[r2SCAN on HSE06 geometries] GaN, defect pair of substitutional calcium on the gallium site and substitutional germanium on the gallium site, charge +1, spin 1/2, about C1 symmetry, nucleus: Ga with 4 N at 1.92 to 1.96 Å, 1.96 Å from the atom with the most spin, the higher in isotropic coupling's size of 2 such (remark: the isotropic part lacks core polarization; in a test radical the isotropic part was over 25% off the all-electron value): ⁶⁹Ga isotropic hyperfine coupling = -90.3 MHz, dipolar hyperfine coupling T(⁶⁹Ga) (A∥ = A_iso + 2T) = 2.11 MHz
[r2SCAN with HSE06 band edges] monoclinic HfO2, molybdenum interstitial (remark: a lower state may be missing; less sure for a partly filled d or f shell; the host's gap may be too narrow): (1-/0) thermodynamic transition level above the valence band edge = 4.95 eV, (1-/0) thermodynamic transition level below the conduction band edge = 0.73 eV
[PBEsol] single Mo adatom on Cu(111) with Mn in a quarter of its top layer (remark: functionals disagree on its spin; the added element's arrangement is assumed): nearest-neighbor Mn distance at the lowest-energy site = 1.91 Å, adatom height at the lowest-energy site, relative to the outermost atom of the clean surface = 1.48 Å, net atomic charge from Bader analysis at the most stable site = 0.34 e, adatom spin moment magnitude (Hirshfeld) at the preferred adsorption site = 0.90 μ_B
[LDA] Na-B co-doped wurtzite ZnO with 8.33% Na and 8.33% B on the cation sites, zero pressure, one Zn40Na4B4O48 SQS, single-domain state (remark: the same calculation in r2SCAN+rVV10 missed its lab check): piezoelectric strain constant d33 = 15.2 pm/V, piezoelectric strain constant d31 = -6.9 pm/V, piezoelectric strain constant d15 = -13.0 pm/V, thin-film piezoelectric coefficient d33,f along c, substrate-clamped = 7.99 pm/V
[r2SCAN] amorphous InGaZnO_x (In/Ga/Zn molar ratio 1/3/2), O atom (bonded to 1 In, 1 Ga and 2 Zn; 3.08 Å from the defect) at an O vacancy (charge +2; the missing O was bonded to 2 In and 1 Ga; nearest metals In at 2.2 Å, Ga at 2.8 Å, In at 3.0 Å, Zn at 3.2 Å and Ga at 3.3 Å) (remark: such values missed their lab check; a learned potential made the glass): ¹⁷O quadrupole coupling C_Q (eQV_zz/h) = 3.55 MHz, electric-field-gradient (EFG) asymmetry η = 0.75
[optB88-vdW//rev-vdW-DF2] SiH2Cl2 on TaSi2(10-12) with Si termination and an F precoverage of 15.7 per nm², in-plane cell area 1.53 nm² (remark: the same calculation in rev-vdW-DF2 missed its lab check on clean surfaces; the surface itself rearranges; the layer rearranges into a lower form than its reference; it may split as it lands; the search may have missed a lower arrangement of the layer; may include a further rebuilding of the surface): adsorption energy E_ads (negative = bound) = -0.48 eV
[LAK on r2SCAN geometries] amorphous In-Ga-O with In:Ga = 1:1, hydroxyl's H at interstitial H (charge -1; with two electrons trapped on metals) (remark: such values missed their lab check, which had only other elements; a learned potential made the glass; some sites may ionize in a larger cell; some sites aren't minima in HSE06; most sites include a lasting rearrangement of the glass; most sites are probably less stable than at charge +1): magnitude of the ²H quadrupole coupling constant C_Q (e²qQ/h), mean of 7 sites whose O bonds to 3 In = 0.236 MHz, site-averaged ²H NMR quadrupolar coupling magnitude C_Q (7 sites whose oxygen is bonded to 1 indium and 1 gallium neighbours) = 0.234 MHz
[LAK on r2SCAN+rVV10 geometries] γ-InSe (R3m) doped with Zn on 6.25% of the In sites (1.1×10²¹ cm⁻³), bulk layered material, dopants in the neutral charge state, periodically repeated, on the site beside 3 Se and 1 In below the midplane of its layer (along z), pristine-host r2SCAN+rVV10 cell, 3m point symmetry, without SOC (remark: not checked against measurements; another form is close in energy, and other methods may prefer it): ratio of free-hole concentration to dopant concentration = 1
[r2SCAN on HSE06 geometries] 4H-SiC (#186), defect pair of substitutional boron on the silicon site and substitutional gallium on the silicon site, 4H polytype, charge -1, spin 1/2, on the hexagonal site of Si and the hexagonal site of Si, about C1 symmetry, nucleus: C with 3 Si at 1.85 to 1.87 Å and 1 Ga at 1.98 Å, 3.29 Å from the atom with the most spin: net unpaired spin inside the atomic Voronoi polyhedron = 0.062 electrons
[r2SCAN+rVV10] a bilayer of HfSSe (S-Hf-Se from the bottom) on HfS2 sliding from AbC AbC to AbC BcA stacking, sites lettered from the bottom, anions in capitals, strained to a common lattice (remark: not checked against measurements): lattice constant = 3.656 Å, in-plane biaxial strain of the HfS2 layer = 0.80 %, ε_biax of the HfSSe (S-Hf-Se from the bottom) layer = -0.83 %, absolute electrostatic potential step across an isolated HfSSe layer on this lattice = 0.040 V, electrostatic potential step change (top − bottom, in vacuum) = -4.7 mV, 2D ferroelectric polarization (half the magnitude of the out-of-plane dipole change per area on switching) = 0.021 pC/m
[HSE06] H interstitial in the interfacial region of amorphous SiO2 on the (-201) surface of β-Ga2O3, 5.2 Å into the β-Ga2O3 from interface 2, bonded to 1 O at charge +1, bonded to 2 Ga at charge -1 (remark: one site in one model; a metastable level; the H stays a proton, with its electrons on the stack's own atoms; this method missed its lab check): defect transition energy (0/-1) measured upward from the top of the β-Ga2O3 valence band = 3.21 eV, transition level below conduction band of β-Ga2O3 (0/-1) = 0.98 eV, Et − Ev (0/-1), a-SiO2 = 3.61 eV, CTL (0/-1) depth below the a-SiO2 CBM = 3.86 eV
[r2SCAN+rVV10] GeSe2 (amorphous), one Cl2 molecule, at rest in the deepest energy well of a single cell, centered 3.25 Å from the closest atom of the undisturbed matrix, with a closest contact of 2.69 Å between Cl and Se (remark: a learned potential made the glass; for the intact gas, which may also react with the glass; the gas is partly an ion, which semilocal DFT favours): molecular Bader charge = -0.34 e, intramolecular bond length = 2.159 Å, maximum host-atom displacement = 0.40 Å, energy cost of deforming the glass = 0.12 eV
[HSE06] an N vacancy with added OH near the interface of Si3N4 on the polar faces of GaN, 1.2 Å into the amorphous Si3N4 from interface 1, the Ga face, (0001), of GaN against Si3N4 (remark: one site in one model; the passivant doesn't stay bonded at the defect; this method missed its lab check): one third of the trace of the 69Ga hyperfine tensor A, atom with the most spin, charge state +1 = 1185.9 MHz
[B3LYP-D4/C-PCM with no outer waters] aqueous [Y(C3H2O4)2(H2O)5]⁻, square antiprismatic, singlet, ligand bound by 3 carboxyl O; ligand, in any protonation state: malonate: shortest Y–ligand bond distance among the carboxyl O donors = 2.294 Å, longest Y–O coordination bond length to a carboxyl donor atom = 2.330 Å, distance from Y to the nearest coordinated water oxygen = 2.407 Å, Y–H2O bond length (max) = 2.469 Å
[a mean-field microkinetic model on rev-vdW-DF2 (worse than guessing on published processes)] thermal ALD of Mo on Mo(110) using Mo(CH2CHCHCH2)3 and O3, doses: 10 Pa for 2 s then 100 Pa for 10 s, with 5 s purges (remark: this model missed its lab check; the growth of metal is probably false, as such processes give oxides; the precursor already loosens a ligand as it lands; the model has no sink for the precursor's carbon, so any that stays limits growth; saturation is unsure, as dense layers rebuild the surface; self-limited growth, with solid MoO2 favoured): net GPC (Mo, 400 °C) = 1.4 atoms/nm²
[DD-PBE0 on HSE06 geometries] zinc-blende InP (F-43m), O on P's site next to Si on In's site, charge +1, spin 1/2, about Cs symmetry, nucleus: In with 4 P at 2.55 to 2.59 Å, 4.19 Å from the atom with the most spin, mean of 2 alike (remark: this charge is never the stable one; the isotropic part lacks core polarization): Fermi contact hyperfine parameter a of ¹¹⁵In = 64.0 MHz, anisotropic ¹¹⁵In hyperfine interaction constant b (A∥ = a + 2b) = 2.69 MHz
[r2SCAN+rVV10] Nb_5 supported on non-terminated Ge(100) with a p(2×2) buckled-dimer structure, lowest-lying isomer found, unreacted with the support (remark: this method missed its lab check; an atom lies within the surface; rests on an intact structure that is metastable against reacting with the surface): E_f/atom, referenced to the bulk metal = 0.91 eV, average energy per atom needed to remove all atoms of the cluster from the surface to vacuum as free atoms = 5.85 eV, energy cost of dividing into two surface-bound clusters with 3 and 2 atoms = 1.21 eV
[LAK on r2SCAN geometries] amorphous In-Zn-O with In:Zn = 2:1, O atom (bonded to 3 In and 1 Zn; 3.06 Å from the defect) at an O vacancy holding two H (charge 0; as two H on metals; the missing O was bonded to 3 In and 1 Zn; nearest metals In at 2.0 Å, In at 2.1 Å, In at 2.4 Å, Zn at 2.7 Å and In at 3.3 Å) (remark: such values missed their lab check; a learned potential made the glass): ¹⁷O quadrupole coupling C_Q (eQV_zz/h) = -3.27 MHz
[binary-encounter-Bethe (BEB) theory on G0W0 levels//ωB97X-D3(BJ)] gaseous BH(OiPr), name: hydrido(isopropoxo)boron (remark: this method missed its lab check): maximum total EI cross section = 12.5 Å²
[r2SCAN+rVV10] amorphous SiO2 with 4.1 OH per nm², band of the bend of OH bonded to Si (the 2nd highest in wavenumber of 3 such; one mode per cell) at the reacting site after the step O-H* + O-MoOCl3* → (O)2MoOCl2* + HCl (earlier: MoOCl4 binds at O-H and loses Cl as HCl), 1.5 nm² cell (remark: not checked against measurements; one small patch, and a learned potential made the glass; the product may have lower forms): per-cell infrared absorption intensity for light polarized normal to the surface = 69 km/mol
[HSE06+rVV10 on r2SCAN+rVV10 geometries] single Hf atom on free-standing ML h-BN with an N-rich 5-7 tilt grain boundary (N-N bonds, misorientation 21.8°) (remark: not checked against measurements; the highest hop lies on one face, not in the crossing; assumes that the spin changes freely): permeation barrier across the sheet, referenced to the lowest-energy site = 4.02 eV
[r2SCAN] K interstitial in a-Ti42Si8N50, starting positions at the largest voids, after relaxation, mean over sites (remark: not checked against measurements; a learned potential made the glass): solution energy relative to bulk K = 0.89 eV
[r2SCAN] orthorhombic RhSi (#62), substitutional zinc on the rhodium site (remark: not checked against measurements): solution energy of Zn relative to bulk Zn and bulk Rh = 2.06 eV
[r2SCAN+rVV10//rev-vdW-DF2] decomposition of surface-bound CH3F to surface-bound CH3 and fluorine adatom on Pt(111) (remark: not checked against measurements): ΔEr (each adsorbed species calculated separately) = -0.12 eV